Simulation summary

the reaction Ti(N(CH3)2)(Cp)* → Ti(N(CH3)2)* + (Cp)* on Al-terminated γ-TiAl(110) / rev-vdW-DF2 / Ti–C distance in the transition state, breaking bond: 3.27 Å / magnitude of the imaginary vibrational wavenumber at the saddle point, slab kept rigid: 42 1/cm / net QTAIM charge on the adsorbate in the transition state: -0.74 e / zero-point energy correction to the forward activation energy: -0.09 eV
surface reaction Ti(CH3)Cl3(ads) + H(ads) → TiCl3(ads) + CH4(ads) on Si-terminated C49 TiSi2(021) (a < c < b setting) / rev-vdW-DF2 (remark: DFT didn't follow the whole path) / Ti–C distance in the transition state, breaking bond: 2.21 Å / d(C–H) at the transition state for the incipient bond: 1.55 Å / magnitude of the imaginary vibrational wavenumber at the saddle point, slab kept rigid: 926 1/cm / net QTAIM charge on the adsorbate in the transition state: -0.82 e / zero-point energy correction to the forward activation energy: 0.00 eV
the reaction Ti(Cp)* + H* → Ti* + CpH* on Al-terminated Al3Ti(110) / rev-vdW-DF2 (remark: the saddle is only one stage's, and another may be higher; DFT didn't follow the whole path) / Ti–C distance in the transition state, breaking bond: 3.92 Å / d(C–H) at the transition state for the incipient bond: 1.11 Å / magnitude of the imaginary vibrational wavenumber at the saddle point, slab kept rigid: 10 1/cm / net QTAIM charge on the adsorbate in the transition state: -0.81 e / zero-point energy correction to the forward activation energy: 0.05 eV